DFT results

| Compound | System | Theory | Remark | log10 of the net rate per site in s⁻¹ at 150 °C, ignoring competing reactions | log10 of the net rate per site in s⁻¹ at 250 °C, ignoring competing reactions | log10 of the net rate per site in s⁻¹ at 350 °C, ignoring competing reactions | log10 of the net rate per site in s⁻¹ at 450 °C, ignoring competing reactions |
|---|---|---|---|---|---|---|---|
| SiOCH, modeled as methylated amorphous SiO<sub>2</sub> with 2.8 Si-CH<sub>3</sub> and 1.4 OH per nm² | reaction Mo(CO)6 → Mo(CO)5* + CO, 1.45 nm² cell, gas at 10 Pa | transition-state theory on rev-vdW-DF2//r²SCAN+rVV10 | this method missed its lab check on sticking probabilities; one patch of a glass that a learned potential made; the slab may have a lower form | -10.4 | -8.3 | -6.9 | -5.8 |